DFT results

According to PBE0-D3(BJ)//ωB97X-D3(BJ), the gas-phase dissociative electron attachment e⁻ + FeS2 → FeS⁻ + S (remark: not checked against measurements; a ground state's spin is unsure) has a 0 K thermochemical threshold energy of 1.09 eV. At the ωB97M-V/SMD//B3LYP-D4 level, the third intermediate in the aqueous cleavage of the Si-N bond of Si(NH2)F2-NH2 (a cluster model of silicon nitride) by HF (3 further explicit waters, etchant at 1 mol/L, associative path; at this point: adduct) shows a Si-N Wiberg bond order (bond to the leaving group) of 0.47, an IAO charge on the central Si atom of 1.96 e, an IAO charge on the leaving N of -0.77 e and a Si–O Wiberg index for the newly created bond of 0.82. According to rev-vdW-DF2, MoF6 adsorbate on the clean (111) surface of rhodium (coverage 1.01 per nm², intact) has a length of the shortest adsorbate-to-surface Mo-Rh bond of 2.31 angstrom. At the RPBE//r2SCAN+rVV10 level, the etch step Cl2(g) → Cl (near the surface, with no covalent bond to it) + Cl (on its neighbour Ge), with the surface's Ge-Ge parted (the first reaction of Cl2 near the Ge-Ge back bond of (*Ge)3GeCl) on (111) surface of germanium with one Cl atop every top-layer Ge atom (1.25 nm² cell) (remark: r2SCAN+rVV10 missed its lab check on barriers; another bond may react more easily; its electronic state is in doubt) shows a reaction barrier with respect to the adsorbed reactant of 1.97 eV, a saddle-point energy relative to the separated reactants of 2.06 eV, a reverse barrier of 0.25 eV and an overall barrier (largest rise from any state to a later one) of 2.06 eV. At the r2SCAN + Boltzmann transport level, Mg2Ni3Si Laves phase (remark: this method missed its lab check) shows a ρ_ph along the a axis at 673 K of 56.0 uOhm cm, a ρ_ph along the c axis at 673 K of 16.1 uOhm cm and a phonon-limited electrical resistivity at 673 K, averaged over directions of 30.6 uOhm cm. According to r2SCAN on r2SCAN+rVV10 geometries, a C atom (bonded to 2 H and 2 C; 4.2 Å above the adsorbate-free surface's top heavy atom) of intact adsorbed HexSH on adsorbate-free Mo(110) (coverage 0.89 per nm²) (remark: at best metastable, as a reacted form is lower; the hole is probably overscreened in this small cell; a charge-transfer final state, so the main line may lie higher) has a final-state Bader charge of C, including the core-hole charge of -1.09 e and a screening electrons gained by the adsorbate with the core hole (Bader count, which overstates charge transfer) of 0.52. At the r2SCAN on r2SCAN+rVV10 geometries level, a surface O atom (bonded to 4 La; 0.8 Å below the adsorbate-free surface's top heavy atom; one of 3 alike) beside the adsorbed product of the step HfCl4 → HfCl3* + Cl* on bare hexagonal La2O3(0001) surface (coverage 0.83 per nm²) (remark: the product may have lower forms; a little less sure, as it converged slowly) shows a final-state Bader charge of O, including the core-hole charge of -0.84 e. According to RPBE on rescaled PBEsol geometries, adsorbed atomic Cl on the (111) surface of Ag (space group Fm-3m) (unreconstructed, with the A step (close-packed, with a square microfacet), on the vicinal (557) surface with terraces 14.1 Å wide, one Cl per 8.6 Å of step, with Cl in the terrace's middle, in an hcp hollow, bonded to 3 Ag of the terrace) (remark: not checked against measurements) has a ΔE vs. lowest-energy terrace site of 0.03 eV. At the transition-state theory on ωB97M-V//r2SCAN+rVV10 level, the reaction NH2* + Hhfac → hfac* + NH3 (Hhfac = hexafluoroacetylacetone (enol)) on amorphous Si3N4 with 4.3 NH2 and 4.3 NH per nm² (1.16 nm² cell, gas at 10 Pa) (remark: r2SCAN+rVV10 missed its lab check on sticking probabilities; a lower path may exist; its edge-sharing tetrahedra may be unusually reactive; one patch of a glass that a learned potential made; the slab has a lower form) shows a log10(net TOF / s⁻¹) at 150 °C, without competing reactions of -1.1, a log10(net TOF / s⁻¹) at 250 °C, without competing reactions of -1.1, a log10(net TOF / s⁻¹) at 350 °C, without competing reactions of -1.1 and a log10(net TOF / s⁻¹) at 450 °C, without competing reactions of -1.1. At the rev-vdW-DF2 level, the reaction C2H5* → CH3CH* + H* on Ir(111) (remark: this method missed its lab check) shows an E_TS − E_IS, with the adsorbed reactant as initial state of 0.33 eV. At the harmonic transition-state theory on rev-vdW-DF2 level, the reaction SiCl* + H* → HCl* + Si* on Si-terminated IrSi(011) (axes b < a < c) (remark: this method missed its lab check on barriers) shows a common logarithm of the rate constant of the forward reaction in s⁻¹ per site, at 200 °C and unit coverages of -2.0, a common logarithm of the rate constant of the forward reaction in s⁻¹ per site, at 300 °C and unit coverages of 0.7, a common logarithm of the rate constant of the forward reaction in s⁻¹ per site, at 400 °C and unit coverages of 2.5 and a log10 k_b (s⁻¹ per site, unit coverages) at 300 °C of 9.8. At the PBEsol on r2SCAN+rVV10 geometries level, wurtzite GaN(0001) sandwiched between short-circuited B-terminated TiB2(0001) electrodes (8 cation planes thick, AlB2-type TiB2 strained to fit the film, abrupt single-domain model) (remark: the same calculation in HSE06 missed its lab check; the electrode is strained by up to 5.2%; carriers spilled into the film in r2SCAN+rVV10, so barriers and fields reflect a pinned band edge, not the interface; in GaN, electron barriers came out too high and hole barriers too low) shows an n-type Schottky barrier with polarisation pointing away from the interface of -0.23 eV, an electron barrier Φ_e at the interface with positive bound polarization charge of 1.10 eV, a Schottky barrier for holes Φ_Bp (P away from the contact) of 2.10 eV and a Φ_p (P pointing toward the interface) of 0.77 eV.